Calculated properties

a mean-field microkinetic model on rev-vdW-DF2 (worse than guessing on published processes) gives thermal ALD of WSi2 on Si-terminated tetragonal WSi2(112) from W(CH3)6, then Si3H8 (doses: 10 Pa for 2 s then 100 Pa for 10 s, with 5 s purges) (remark: this model missed its lab check; growth from the precursor alone may be false; the model has no sink for the precursor's carbon, so any that stays limits growth; saturation is unsure, as dense layers rebuild the surface; no growth of WSi2, with solid C favoured; that may be false, as this functional puts deposition too far uphill) a net Si deposition per ALD cycle at 400 °C of 0.17 atoms/nm² and a net W deposition per ALD cycle at 400 °C of 0.083 atoms/nm².
binary-encounter-Bethe (BEB) theory on Hartree-Fock orbitals with an ωB97M-V threshold predicts that gaseous InBr3 (name: indium tribromide) (remark: this method missed its lab check) has a maximum total EI cross section of 15.0 Å².
HSE06-D3(BJ)//r2SCAN+rVV10 with a ωB97M-V cluster correction predicts that the etch step (*Si)2(*SiH)Si(OCH3) + HCl(g) → (*Si)2SiCl(OCH3) + *SiH2 (HCl breaking the Si-Si dimer bond) on hydrogen-passivated Si(100)-2×1 surface with one hydrogen atom on each dimer atom (simulation box with 1.18 nm² in-plane area) (remark: r2SCAN+rVV10 missed its lab check on barriers) has an activation barrier relative to the adsorbed reactants of 1.52 eV, an energy of the transition state with respect to the infinitely separated reactants of 1.20 eV and a reverse activation barrier of 2.32 eV.
RPBE//rev-vdW-DF2 predicts that the elementary step SiHCl3* → SiCl3* + H* on CoSi(100) (Co/Si termination) precovered with 1.9 ethylcyclopentadienyl (EtCp) per nm² (slab area 1.56 × 10⁻¹⁴ cm² per cell) (remark: any barrier to entering the layer is left out) has a transition-state energy relative to the gas-phase reactant of 1.19 eV.
CCSD(T)//ωB97X-D3(BJ) gives gaseous Mo(PMe3) (name: (trimethylphosphine)molybdenum) (remark: not checked against measurements; a ground state's spin is unsure) an EA_ad (anion is a loosely bound fragment complex) of 0.47 eV.
r2SCAN predicts that diffusion of the pair of substitutional Zn and a vacancy on Al sites along the Σ5 (210)[001] symmetric tilt grain boundary in L12 Al3Sc (remark: not checked against measurements) has an activation energy for migration along [001] of 0.87 eV, an activation energy for migration along [1-20] of 0.87 eV, a lowest-direction migration energy relative to bulk of -0.21 eV and a migration barrier in the easiest direction minus the bulk's, plus the segregation energy of -1.39 eV.
rev-vdW-DF2 gives the reaction CF2C(O)CC(CF3)O* → CF2C(O)CC(CF2)O* + F* on Al/Cu-terminated η2-CuAl(001) (axes b < c < a) a C-F bond length in the transition state (breaking bond) of 1.61 angstrom, a transition-state imaginary-mode wavenumber with immobile slab atoms, sign dropped of 340 cm⁻¹, a q_ads(TS), net Bader charge of -2.82 e and a zero-point energy contribution to the forward activation barrier of -0.07 eV.
r2SCAN+rVV10 predicts that the ligand transfer F* + Sn(acac)2 → acac* + SnF(acac), which hands acac to a top Al atom (originally bonded to 6 F) on α-AlF3(01-12) at its sixfold site (1.92 nm² cell) (remark: the product has a lower form) has a ΔZPE of reaction (separated reactants → separated products) of 0.00 eV.
TASK on r2SCAN+rVV10 geometries gives HfS2 (P-3m1) with V on 2.08% of the Hf sites (3.1×10²⁰ cm⁻³) (bulk layered crystal, periodic array of neutral dopants, at the undoped r2SCAN+rVV10 lattice, no spin-orbit coupling) (remark: not checked against measurements; other states lie between the host-like edges) a calculated doping-induced band gap change between the host-like band edges of 0.012 eV.
HISS predicts that interstitial H near the interface of orthorhombic HfO2(100) on amorphous Al2O3 (3.6 Å into the amorphous Al2O3 from interface 1, bonded to 1 O at charge +1, bonded to 2 Al at charge -1) (remark: one site in one model; shallow levels aren't counted; includes a wider rearrangement of the stack) has a thermodynamically stable charge state at E_F = E_VBM of orthorhombic HfO2 of 1 e and a preferred charge state with E_F at the bottom of the conduction band of orthorhombic HfO2 of -1 e.
r2SCAN gives BAs:Si (F-43m, [Si] = 1.1×10²¹ cm⁻³, 3.12% of the As sublattice) (neutral dopants on a regular lattice, r2SCAN cell of the dopant-free crystal, SOC off) (remark: not checked against measurements) a v_doped/v_undoped (band velocity at the Fermi surface, supercell folding corrected) of 0.98, an unfolded spectral weight at the Fermi level of 96 %, a Si character of the band at the Fermi surface of 3.1 % and a contribution of the replaced host atom to the band at the Fermi surface before doping of 1.7 %.
HSE06 + transition-state theory with a kT/h prefactor gives a vacant O site near the interface between SiO2 and relaxed Si0.25Ge0.75(001) (0.1 Å into the Si0.25Ge0.75 from interface 1, total charge 0, reaction: Si-Si + H2 → Si-H + H-Si) (remark: one path at one site in one model; may include a change elsewhere in the stack; not checked against measurements) a log10 of the backward rate constant in s⁻¹, including ZPE correction, at 125 °C of -12.5 and a log10 of the backward rate constant in s⁻¹, including ZPE correction, at 400 °C of -1.9.
ωB97X-D3(BJ) gives the transition state of the gas-phase silylation ReCl5 + SiHCl3 → Re(SiCl3)Cl4 + HCl (triplet path) an incipient H–Cl bond distance of 1.58 angstrom and a Mayer bond order of the incipient H···Cl bond of 0.40.
r2SCAN predicts that cleavage through a sheet of Mo on Ru sites in the (0001) plane of Ru (P63/mmc) (3.95 Mo per nm² or 1 per 4 primitive cells of the plane, neutral cell, cut between atomic planes 2.13 Å apart) has a traction at a rigid opening displacement of 0.25 Å of 32.3 GPa, a traction at a rigid opening displacement of 0.45 Å of 39.0 GPa, a traction at a rigid opening displacement of 0.54 Å of 39.6 GPa, a traction at a rigid opening displacement of 0.65 Å of 38.9 GPa, a traction at a rigid opening displacement of 0.9 Å of 34.5 GPa and a traction at a rigid opening displacement of 1.4 Å of 22.1 GPa.
r2SCAN gives HfO2 (polar orthorhombic, No. 29) doped with La on 6.25% of cation sites and H on 3.12% of anion sites (stress-free, one Hf30La2O62H2 SQS, homogeneous ferroelectric reversal, oxygen shifting across the cation planes via the Pbcm phase) (remark: not checked against measurements) an activation barrier for ferroelectric switching of 166.9 meV per formula unit, an E_reversed − E_initial (dopants fixed in place) of -0.1 meV per formula unit and a switched charge density along c divided by two (P_s) of 67.8 μC cm⁻².
harmonic transition-state theory on rev-vdW-DF2 predicts that the reaction SiCH3* → CH3* + Si* on Pt(111) (remark: this method missed its lab check on barriers) has a log10(k_f/s⁻¹) at 200 °C of -3.8, a log10(k_f/s⁻¹) at 300 °C of -1.0, a log10(k_f/s⁻¹) at 400 °C of 1.0 and a log10 of the backward rate constant in site⁻¹ s⁻¹ at 300 °C and unit coverages of 4.6.
optB86b-vdW on r2SCAN geometries predicts that Mg migration by the vacancy mechanism in Ru2Al3 (I4/mmm) (on Ru's site, paired with a vacancy of Ru) (remark: not checked against measurements; an upper bound; activation energies built on it missed their lab check) has a migration barrier within the (001) plane of 3.06 eV, an upper bound on the migration barrier for three-dimensional diffusion of 6.16 eV and a highest transition-state energy among the impurity hops, referenced to the ground-state impurity–vacancy complex of 2.11 eV.
optB88-vdW//rev-vdW-DF2 predicts that the dissociation of adsorbed MoOCl3 into adsorbed MoOCl2 and Cl on Si-precovered Mo(110) (10.7 Si atoms per nm²) (slab area 1.12 × 10⁻¹⁴ cm² per cell) (remark: the same calculation in rev-vdW-DF2 missed its lab check on clean surfaces' barriers; the surface itself rearranges) has a transition-state energy relative to the adsorbed reactant of 0.26 eV.
PBEsol predicts that the band of the antisymmetric C-H stretch of CH3 bonded to N (mixed with the antisymmetric C-H stretch of CH3 bonded to Si; the higher in wavenumber of 2 such; 2 modes per cell) at the reacting site after the step SiMe2(NMe2)2 → SiMe2(NMe2)* + NMe2* on bare α-Al2O3(0001) (1.4 nm² cell) (remark: such values missed their lab check in r2SCAN+rVV10; other bonds also changed, which the equation doesn't show; the product may have lower forms) has an intensity-weighted mean harmonic frequency of 3041 cm⁻¹.
r2SCAN gives an In atom (bonded to 5 O; 2.94 Å from the defect) at interstitial H (charge -1; as a hydroxyl; nearest metals Zn at 2.4 Å, Zn at 2.5 Å, Zn at 2.7 Å, Zn at 2.8 Å and Zn at 2.8 Å) in amorphous In-Zn oxide (In:Zn = 1:5) (remark: not checked against measurements; a learned potential made the glass; it may ionize in a larger cell; metals trap two of the electrons, and in HSE06 such forms are almost never as stable as charge +1; without the cell's charged background, about 0.2 eV higher per unit of positive charge; with the core hole its sign may differ) an initial-state indium 1s core-electron binding energy minus its mean value in the film without defects of 0.11 eV and an initial-state indium 1s core-electron binding energy minus that of the same atom without the defect of -0.27 eV.
r2SCAN+rVV10 gives the reaction Ni* + 2 F* + 2 C2H6(g) → Ni vacancy + Ni(C2H5)2(g) + 2 HF(g) at a top Ni atom (originally bonded to 5 F) on NiF2(110) (1.20 nm² cell) (remark: this method missed its lab check on which materials etch) a ΔE_overall per atom removed of 7.47 eV.
r2SCAN+rVV10 gives the ligand transfer F* + AlCl(CH3)2 → CH3* + AlFCl(CH3), which hands CH3 to a top Hf atom (originally bonded to 6 F; already with 2 CH3 in place of as many F) on HfF4(100) (1.52 nm² cell) a carbon-hafnium distance in the transition-state geometry, for the bond that forms of 2.28 angstrom, an aluminum-fluorine distance in the transition-state geometry, for the bond that forms of 1.96 angstrom, a r(Al-C) at the TS, bond broken of 2.39 angstrom, a F-Hf distance at the transition state, a bond that the reaction breaks, shorter of two of 2.02 angstrom, a F-Hf interatomic distance at the saddle point, longer of two bonds the reaction breaks of 3.22 angstrom and a lower bound for the TS imaginary mode (magnitude) of 96 cm⁻¹.
r2SCAN predicts that an O atom (bonded to 1 In, 1 Ga and 1 Zn; 3.97 Å from the defect) at interstitial H (charge -1; as H on metal; nearest metals In at 1.9 Å, In at 2.0 Å, In at 2.7 Å, In at 2.9 Å and In at 3.5 Å) in amorphous indium gallium zinc oxide with an atomic ratio of In:Ga:Zn = 4:1:1 (remark: such values missed their lab check; a learned potential made the glass; usually not the lowest form at this charge) has a ¹⁷O quadrupolar coupling constant C_Q of 4.19 MHz and a quadrupolar asymmetry parameter η_Q of 0.39.
LAK on r2SCAN geometries gives an O atom (bonded to 4 Zn; 3.77 Å from the defect) at an O vacancy with one H 3.2 Å away (charge -1; as H on metal; the missing O was bonded to 4 Zn; the metals nearest to the vacant site are Zn at 1.5 Å, Zn at 1.6 Å, Zn at 2.0 Å, Zn at 2.7 Å and Zn at 3.2 Å) in amorphous indium zinc oxide with an atomic In:Zn ratio of 1:3 (remark: such values missed their lab check; a learned potential made the glass; it may ionize in a larger cell; metals trap two of the electrons, and in HSE06 such forms are almost never as stable as charge +1) a ¹⁷O quadrupolar coupling constant C_Q of 2.27 MHz.